Formula	System	Functional	Remark	ε(+2/+1) − E$_{VBM}$, a-InGaZnO$_4$ [eV]
an O vacancy near the interface of amorphous SiO2 on amorphous InGaZnO4 (model 2)	6.6 Å into the amorphous InGaZnO4 from interface 1, at a site bonded to 3 Ga + 1 In	TASK	one site in one model; a metastable level in HSE06; the glass itself may hold the carrier; a nearby site is lower; a lower state of another sort isn't counted; a lower structure may be missing; the same calculation in HSE06 missed its lab check	1.84